Task: estimate the GGA-PBEsol result for antisite disorder in CoSi (P213) (long-range order parameter 0.75, where 1 is ordered and 0 random, begun with parallel moments).
Answer: minimum Co–Co nearest-neighbor distance 2.22 Å, shortest Co–Si distance 2.11 Å and minimum Si–Si nearest-neighbor distance 2.37 Å

Q: What does transition-state theory on HSE06-D3(BJ)//r2SCAN+rVV10 give for the etch step H2O2(g) → H2O (near the surface, with no covalent bond to it) + O (on the site's neighbour Si and a further Si), with the surface's Si-Si parted (the first reaction of H2O2 near the C-Si back bond of (*Si)2(*SiH)CH; C in place of the reacting Si atom) on Si(100)-(2×1):H with one H per dimer atom (computational cell spanning 1.18 nm² in the surface plane) (remark: r2SCAN+rVV10 missed its lab check on barriers; another bond may react more easily)?
A: The log10 of the reaction rate per free site in s⁻¹ from the gas phase at 1 Torr and 25 °C is -6.5, the log10 of the reaction rate per free site in s⁻¹ from the gas phase at 1 Torr and 250 °C is -2.6, the log10 of the reaction rate per free site in s⁻¹ from the gas phase at 1 Torr and 600 °C is -0.3, the log10 of the rate constant in s⁻¹ for passage from the adsorbed state through the TS at 25 °C is -1.7, the log10 of the rate constant in s⁻¹ for passage from the adsorbed state through the TS at 250 °C is 4.2 and the log10 of the rate constant in s⁻¹ for passage from the adsorbed state through the TS at 600 °C is 7.4.

Task: estimate the DD-r2SCAN result for B on Si's site next to interstitial K in alpha-quartz SiO2 (P3221) (in its lowest form at each charge) (remark: depends on the cell's size; not checked against measurements).
Answer: pressure dependence of the (+1/0) level above E_V, d(E_T − E_V)/dP -71 meV/GPa and d(E_C − E_T)/dp, +1/0 level 200 meV/GPa

Q: What does PBE0-D3(BJ)//ωB97X-D3(BJ) give for the gas-phase abstraction Mo(PhEt)2 + CH3 → Mo(cyclo[C(CHCH3)CHCHCHCHCH])(PhEt) + CH4 (PhEt: ethylbenzene) (remark: the same calculation in ωB97M-V missed its lab check on activation energies)?
A: The activation enthalpy at 298 K relative to the separated reactants on the doublet surface is 27.3 kJ/mol.

Task: estimate the HSE result for a regular As-As bond with added NH near the interface of Al2O3 on As-terminated GaAs(001) (1.0 Å beneath the top (001) surface of GaAs, As-terminated, in contact with Al2O3, interface 1) (remark: one site in one model; a lower structure may be missing; the passivant doesn't stay bonded at the defect; includes a wider rearrangement of the stack; not checked against measurements).
Answer: BE relative to a free NH radical (positive = bound), charge state -1 initial and final 5.00 eV, binding energy of NH (positive for bound) referenced to the free NH radical, E_F at the valence-band maximum of GaAs 3.46 eV, NH binding energy vs. the free radical, positive when bound, E_F at GaAs mid-gap 4.47 eV and NH removal energy to a free NH radical with E_F at the GaAs conduction-band minimum 5.72 eV

Task: estimate the HSE06 ΔSCF on r2SCAN geometries result for Ti on Hf's site next to interstitial F in monoclinic HfO2 (P21/c) (charge -1, atom: O with 3 Hf at 2.10 to 2.19 Å and 1 Ti at 2.49 Å, 2.5 Å from the defect) (remark: such values missed their lab check).
Answer: O 1s XPS chemical shift vs. the equivalent site in the defect-free crystal -0.57 eV and O 1s BE shift referenced to the mean over O sites in the pristine host -0.31 eV

Task: estimate the r2SCAN+rVV10//rev-vdW-DF2 result for the reaction Rh(cod)(Cp)* → Rh(cyclo[CH2CH2CHCHCH2CHCHCH])(Cp)* + H* on Rh(211) precovered with 7.3 CO per nm² (1.78 nm² cell, cod: 1,5-cyclooctadiene) (remark: the same calculation in rev-vdW-DF2 missed its lab check on clean surfaces' barriers; the barrier may be far too high, as the path may not begin at the reactant's lowest pose; the slab's lower magnetic state isn't used).
Answer: TS energy vs. gas-phase reactant -1.82 eV and transition-state destabilization relative to the clean surface, both energies referenced to the gas (positive = less stable) 1.50 eV

Task: estimate the DD-RSH-CAM result for rhenium replacing calcium (ReCa) in calcium difluoride (Fm-3m).
Answer: ZPL (h⁺ capture at q = +1) 7.32 eV, Franck–Condon relaxation energy on hole trapping by the +1 charge state 1.79 eV, average phonon energy ⟨ħω⟩ for hole trapping at a defect of charge +1 58 meV, lower-bound Huang-Rhys factor for capture of a hole by the defect with charge +1 30.7, classical barrier height E_b for nonradiative h⁺ capture at q = +1 4.26 eV and free-to-bound emission peak (radiative hole capture, initial q = +1) 5.53 eV

Q: What does HSE06 ΔSCF on r2SCAN+rVV10 geometries give for a C atom (in C7H20NSi, which has no bond to the surface; bonded to 3 H and Si; C-Si 1.87 Å) of reacted SiMe3(NEt2) (turned into C7H20NSi (with H from the slab, with no bond to the surface)) on OH-terminated anatase TiO2(001) (4.7 terminal OH nm⁻²) (areal coverage of 0.78 per square nanometer) (remark: its lab check passed, but had no case like this; the real surface's full reconstruction is left out; other products may be lower)?
A: The C 1s binding energy (referenced to the vacuum level of the adsorbate-free surface, calibrated to one measured line) is 291.03 eV.

Q: What does r2SCAN+rVV10//rev-vdW-DF2 give for the reaction HCl* → Cl* + H* on Si-terminated MnP-type RhSi(011) (axes b < a < c) precovered with 8.8 Cl per nm² (1.58 nm² cell) (remark: not checked against measurements)?
A: The energy of reaction with all species adsorbed separately is -0.66 eV.

Q: What does r²SCAN give for heavily doped GaP (F-43m) with 1.56% substitution of P by Se ([Se] = 3.9×10²⁰ cm⁻³) (regularly spaced neutral dopants, constrained to the pristine r2SCAN cell, no SO coupling) (remark: not checked against measurements)?
A: The zone-folding-corrected Fermi velocity ratio v_F(doped)/v_F(undoped band) is 1.01, the spectral weight of the unfolded band at the Fermi surface is 87 %, the projection of the band onto Se atoms at the Fermi surface is 2.6 % and the replaced-atom character of the undoped band at the Fermi surface is 0.6 %.

Q: What does r2SCAN-D4//ωB97X-D3(BJ) give for the gas-phase protolysis GeClF3 + HF → GeF4 + HCl (remark: the same calculation in ωB97M-V missed its lab check on activation energies)?
A: The enthalpic barrier at 298 K from infinitely separated reactants along the singlet reaction path is 68.4 kJ/mol.

Task: estimate the r2SCAN on HSE06 geometries result for the iron–hafnium complex (FeGa–HfGa) in beta-gallia (charge +1, spin 5/2, on the Ga site with 6 O at a mean 2.00 Å and the Ga site with 6 O at a mean 2.00 Å, about C1 symmetry, nucleus: O with 2 Ga at 1.84 to 1.95 Å and 1 Fe at 1.92 Å, 1.92 Å from the atom with the most spin).
Answer: ¹⁷O C_Q 3.90 MHz and ∫(ρ↑ − ρ↓) dV over the atom's Voronoi cell 0.180 electrons

Task: estimate the RPBE on rescaled r2SCAN geometries result for a free-standing 0.44 nm diameter [110] nanowire of Ru2Al3 (I4/mmm) (5 atoms per repeat, as Al3Ru2) (remark: this method missed its lab check on elements' work functions).
Answer: Φ 4.30 eV

Q: What does r2SCAN molecular dynamics give for the recoil ejection of Cu from the surface of Cu(100) without adsorbates (PKA: outermost Cu, 8 Cu-Cu bonds to the surface, recoil energy 6.872 eV at polar angle 25° from the outward normal, random unblocked azimuth, 1.01 nm² cell, 0 K, single MD trajectory) (remark: may be off, as the trajectory didn't conserve energy well)?
A: The magnetization integrated over the atomic spheres of the Cu at 117.27 fs is 0.00 Bohr magnetons, the magnetization integrated over the atomic spheres of the Cu at 146.77 fs is 0.25 Bohr magnetons and the magnetization integrated over the atomic spheres of the Cu at 177.78 fs is 0.28 Bohr magnetons.

Q: What does harmonic transition-state theory on rev-vdW-DF2 give for the reaction Mo((CH3)3CN)2Cl2* → Mo((CH3)3CN)Cl2* + (CH3)3CN* on Mo(110) precovered with 3.4 C2H5 per nm² (1.75 nm² of surface per periodic cell) (remark: this method missed its lab check on clean surfaces' barriers; may be too fast, as any rise to the separated fragments isn't counted)?
A: The log10 of the reactive uptake coefficient at 300 °C, excluding site blocking by the layer is 0.0.

Q: What does PBEsol at r2SCAN's lattice give for the manganese–phosphorus complex (MnGa–PN) in wurtzite gallium(III) nitride (P63mc) (charge 0, C3v symmetry, local vibrational mode: the highest of 2, mainly a stretch of Mn-P, in a phonon gap) (remark: its lab check passed, but had no case like this)?
A: The harmonic frequency is 452 1/cm.

Q: What does r²SCAN give for the recoil ejection of Cl from the surface of initially adsorbate-free Al(110) slab with Cl added at an areal density of 4.4 nm⁻² (Cl knocked outward at 0° to the surface normal, no atom higher, 1 Cl-Al bond to the substrate, 0.90 nm² supercell at 0 K) (remark: this method missed its lab check on differences between elements' cohesive energies)?
A: The unrelaxed removal energy of neutral Cl (all atoms fixed) is 3.77 eV.

Q: What does LAK on r2SCAN geometries give for an O atom (bonded to 4 In; 2.66 Å from the defect) at an O vacancy with one H 2.6 Å away (charge -1; as H on metal; the missing O was bonded to 3 In; the metals nearest to the vacant site are In at 1.9 Å, In at 2.2 Å, In at 2.3 Å, In at 2.9 Å and Zn at 3.2 Å) in amorphous In-Ga-Zn-O (In:Ga:Zn = 10:1:1) (remark: such values missed their lab check; a learned potential made the glass; it may ionize in a larger cell; metals trap two of the electrons, and in HSE06 such forms are almost never as stable as charge +1)?
A: The ¹⁷O C_Q is 3.62 MHz.

Q: What does HSE give for a-In-Si-Zn-O (In:Si:Zn = 3:1:2) containing an H_i defect (mean over 6 sites with 3 In around the hydroxyl's O) (remark: a learned potential made the glass; not checked against measurements)?
A: The smallest single-jump barrier for the proton to move to another O, charge +1 is 0.68 eV.

Q: What does r²SCAN give for α-Ga2O3 (R-3c) with Cl on 2.08% of the O sites (1.3×10²¹ cm⁻³) (periodic array of neutral dopants, at the undoped r2SCAN lattice, no spin-orbit coupling) (remark: not checked against measurements)?
A: The Fermi energy above the conduction band edge for jellium doping of the pure host to the same electron density is 1.284 eV.

Q: What does r2SCAN+rVV10 give for P42/nmc-phase Hf0.5Zr0.5O2 whose cation sites are 12.5% Pr and whose O sites are 3.12% vacant, the vacancies compensating the dopant (zero pressure, one Hf14Zr14Pr4O62 SQS) (remark: this method missed its lab check; the tetragonal cell is distorted, and is tetragonal only on average)?
A: The mean static k value at fixed strain is 36.8, the lowest eigenvalue of the clamped static dielectric tensor is 25.5, the intermediate principal static dielectric constant at constant strain is 38.6 and the largest principal low-frequency dielectric constant, clamped (fixed strain) is 46.4.

Task: estimate the LAK on r2SCAN geometries result for an O atom (bonded to 3 In and 1 Zn; 2.56 Å from the defect) at an O vacancy (charge 0; the missing O was bonded to 1 In, 1 Ga and 2 Zn; nearest metals Ga at 1.5 Å, Zn at 1.7 Å, Zn at 2.1 Å, In at 2.4 Å and Zn at 3.4 Å) in amorphous In-Ga-Zn-O (In:Ga:Zn = 4:2:3) (remark: such values missed their lab check; a learned potential made the glass).
Answer: ¹⁷O C_Q 2.74 MHz

Q: What does r²SCAN give for an O atom (bonded to 2 In and 2 Ga; 3.22 Å from the defect) at an O vacancy (charge 0; the missing O was bonded to 3 Ga; nearest metals Ga at 1.5 Å, In at 2.2 Å, Ga at 2.8 Å, Ga at 2.9 Å and Ga at 3.4 Å) in amorphous oxide of In and Ga in the atomic ratio 1:2 (remark: not checked against measurements; a learned potential made the glass; with the core hole its sign may differ)?
A: The initial-state chemical shift of the O 1s binding energy from its mean in the defect-free film is 0.08 eV and the initial-state O 1s core-level binding energy shift relative to the same atom in the defect-free structure is -0.25 eV.

Q: What does LDA give for Al2SSe2 monolayer, α-In2Se3 structure, sulfur-aluminum-selenium-aluminum-selenium from the bottom (relative to the polar form with its fourfold metal at the bottom, AbCaB form (both metals sixfold, middle anion centred), on the polar lattice) (remark: not checked against measurements)?
A: The energy difference ΔE with respect to the polar phase is 55.10 meV per 5-atom cell.

Task: estimate the HSE06 on r2SCAN geometries result for an O atom (neighbours Ga at 1.80 Å (which has 3 O), Ga at 1.81 Å (4 O); 3.23 Å from the defect) at an O vacancy holding one H (charge 0; as H on metal; the missing O was bonded to 2 In, 1 Ga and 1 Zn; nearest metals In at 2.0 Å, Zn at 2.2 Å, Ga at 2.4 Å, In at 2.9 Å and Ga at 3.5 Å) in amorphous In-Ga-Zn-O (In:Ga:Zn = 2:3:1) (remark: not checked against measurements; a learned potential made the glass; it may ionize in a larger cell; this form is never the stable one in HSE06).
Answer: isotropic hyperfine interaction constant of the ¹⁷O nucleus -26.1 MHz, principal ¹⁷O hyperfine coupling constant of smallest magnitude -16.2 MHz, intermediate-magnitude principal value of the ¹⁷O hyperfine tensor -16.6 MHz and principal value of A(¹⁷O) with the largest magnitude -45.5 MHz

Task: estimate the spin-polarized r2SCAN+rVV10 on geometries relaxed without spin result for a shorted FeCAP made of (001)-oriented Pca21 HfO2 and (111)-oriented, titanium-terminated TiN electrodes (8 cation planes thick, rock-salt TiN strained to fit the film, abrupt single-domain model, polarization counted from cubic fluorite, with 1 O removed for each outermost cation at its top interface) (remark: not checked against measurements; an energy is sensitive to spin).
Answer: [E(P↑) − E(P↓)]/A -0.08 J/m²

Q: What does PBEsol on HSE06 geometries give for interstitial C (charge +1; spin moment 1 μB; 3.5 Å into the amorphous SiO2 from the interface; nearest its centre are C at 0.0 Å, O at 1.1 Å and O at 2.8 Å) in a stack of SiO2/4H-SiC(1-100) (remark: atoms' shifts narrowly missed their lab check; one small model of the interface; atoms move off their sites)?
A: The change in initial-state Si 2p binding energy caused by the defect at one atom 3.8 Å from its centre is 0.30 eV, the defect-induced ΔE_B(O 1s) (initial state, one atom 3.9 Å from the defect center, lower of 2 distinct values there) is 0.29 eV and the initial-state O 1s core-level shift (CLS) in binding energy due to the defect for a single atom at 3.9 Å from its centre (higher in value of 2 inequivalent sites there) is 0.72 eV.

Q: What does optB88-vdW//rev-vdW-DF2 give for the reaction Me-amd* + HI* → HMe-amd* + I* on Co(0001) (HMe-amd: N,N'-dimethylacetamidine, Me-amd: N,N'-dimethylacetamidinate) (remark: not checked against measurements)?
A: The energy of reaction with all species adsorbed separately is -1.62 eV.

Q: What does ωB97M-V/SMD//B3LYP-D4 give for aqueous-phase scission of the germanium–oxygen bond in Ge(OGeH3)2(OH)-OGeH3 (a molecular model for GeO2) by HF (associative attack at 1 molar etchant, with 3 more water molecules included explicitly) (remark: this method missed its lab check)?
A: The ΔG(TS3, Ge–O cleavage) vs. separated reactants at 25 °C is 27.1 kJ/mol and the G(product complex) − G(separated reactants) at 25 °C is 22.3 kJ/mol.

Q: What does HSE give for phosphorus replacing aluminum (PAl) in luzonite-type Ga0.75Al0.25As (atomically ordered alloy) (remark: a charge may not be stable)?
A: The ZPL of the conduction-band-to-defect transition (initial charge state +2) is 0.84 eV, the Franck–Condon shift for electron capture at charge +2 is 0.18 eV, the mean phonon energy E_ph for capture of an electron by the +2 charge state is 25 meV, the lower-bound estimate of the Huang–Rhys parameter S for electron trapping in charge state +2 is 7.3, the classical barrier for electron capture by multiphonon emission at a center of charge +2 is 0.58 eV and the peak photon energy emitted if electron capture by the +2 charge state is radiative is 0.66 eV.

Q: What does r²SCAN give for a Ga atom (neighbours O at 1.88, 1.90, 1.98 and 2.01 Å; H at 1.65 Å; nearest metal Ga at 2.95 Å; 1.65 Å from the defect) at an O vacancy holding two H (charge +2; as one H on metal and a hydroxyl; the missing O was bonded to 2 Ga and 1 Zn; nearest metals Zn at 1.7 Å, Ga at 1.8 Å, Ga at 3.1 Å, Ga at 3.3 Å and Ga at 3.3 Å) in amorphous oxide of Ga and Zn in the atomic ratio 2:1 (remark: not checked against measurements; a learned potential made the glass; includes a lasting rearrangement of the glass; without the cell's charged background, about 0.2 eV higher per unit of positive charge; with the core hole its sign may differ)?
A: The initial-state chemical shift of the Ga 1s binding energy from its mean in the defect-free film is 0.16 eV and the initial-state Ga 1s core-level binding energy shift relative to the same atom in the defect-free structure is 0.32 eV.